DFT results

Within r²SCAN, vacancy-mediated migration of Ge in Al2Au (#225) (on Al's site, paired with a vacancy of Al) (remark: this method missed its lab check) is found to have an activation energy of diffusion at a fixed vacancy concentration of 0.89 eV. The reaction Ta-N + HCl → Ta-Cl + H-N of one molecule with one Ta-N bond in Ta3N5 with an amorphous structure (at one 2 Å bond picked for a low transition state, with the attacked Ta bonded to 5 N, and the leaving N to 3 Ta at angles of 113° and 137° to the bond, before the molecule comes) was studied in r2SCAN+rVV10 (remark: a learned potential made the glass), where its Bader charge of the attacked Ta equals 2.56 e and its Bader charge of the leaving N equals -1.53 e. An O atom (bonded to 2 Ga and 1 Zn at 1.82 to 2.00 Å) (the higher in coupling of 2 such) in amorphous Ga-Zn oxide (Ga:Zn = 5:1) (defect-free, quenched sample 8) was studied in HSE06 on r2SCAN geometries (remark: such values missed their lab check; a learned potential made the glass), where its quadrupole coupling C_Q of ¹⁷O equals 5.84 MHz. The recoil ejection of O from the surface of rearranged amorphous HfO2 with F (kick along the outward normal to the O atom, which has 2 O-Hf bonds to the surface and lies 2.49 Å below the highest atom, 1.19 nm² cell at 0 K) was studied in PBEsol on r2SCAN geometries (remark: not checked against measurements; a learned potential made the glass), where its frozen-atom removal energy (to take neutral O far away with every atom frozen) equals 10.48 eV. vacancy-compensated Sc-doped Pca2₁ HfO2, Sc on 12.5% of cation sites and vacancies on 3.12% of O sites ((111) film at -2% biaxial strain, one quasi-random Hf28Sc4O62 cell, uniform polarization reversal with the polar and spacer layers swapping roles) was studied in GGA-PBEsol (remark: not checked against measurements), where its switching barrier equals 68.7 meV per formula unit, its energy of the reversed state relative to the start, with the dopants left in place equals 41.8 meV per formula unit and its spontaneous polarization (half the charge switched along c) equals 51.0 μC/cm². Within transition-state theory on r2SCAN+rVV10, Ni/TaC(100) (single adatom, bare surface) (remark: this method missed its lab check on barriers) is found to have a rate per path of hopping in the easiest direction (25 °C) of 8.3e+07 s⁻¹, a rate per path of hopping in the easiest direction (100 °C) of 5.7e+08 s⁻¹, a rate per path of hopping in the easiest direction (250 °C) of 5.1e+09 s⁻¹ and a rate per path of hopping in the easiest direction (400 °C) of 1.7e+10 s⁻¹. Within r2SCAN on HSE06 geometries, a Ru interstitial defect in GaN (charge +1, spin 1/2, about Cs symmetry, nucleus: Ga with 4 N at 1.84 to 2.14 Å and 1 Ru at 2.28 Å, 2.28 Å from the atom with the most spin, mean of 2 alike) (remark: this charge is never the stable one) is found to have a quadrupole coupling eQVzz/h of ⁶⁹Ga of -68.5 MHz and a net spin on the atom (in its Voronoi cell) of 0.002 electrons. Mg-substituted 3C-SiC (F-43m, 1.56% of the Si sublattice, dopant concentration 7.6×10²⁰ cm⁻³) (periodic array of neutral dopants, at the undoped r2SCAN lattice, no spin-orbit coupling) was studied in TASK on r2SCAN geometries (remark: not checked against measurements; the valence band edge is ill-defined), where its calculated mean energy of the lowest minority-spin impurity band in the gap (above the valence band edge) equals 0.10 eV, its calculated bottom of the lowest minority-spin impurity band in the gap (above the valence band edge) equals -0.12 eV, its calculated top of the lowest minority-spin impurity band in the gap (above the valence band edge) equals 0.58 eV, its filling of the lowest minority-spin impurity band in the gap equals 93 %, its share on Mg of the lowest minority-spin impurity band in the gap equals 5 % and its share on Mg's neighbors of the lowest minority-spin impurity band in the gap equals 46 %.